Computed values

[r2SCAN] LiLa2ScS5 (Cmc2_1, No. 36): electrons per atom (filled shells, La 5d) = 1.7, electrons per atom (filled shells, La 4f) = 0.2, band centre from the valence band top (filled shells, La 4f) = -1.66 eV, electrons per atom (filled shells, Sc 3d) = 1.6, electrons per atom (filled shells, S 3p) = 4.8, band centre from the valence band top (filled shells, S 3p) = -2.08 eV